Simulation summary

GaAl₂BN₄ in I4̄, -2% biaxial strain in the (001) plane by DD-RSH-CAM => calculated band gap E_g 5.15 eV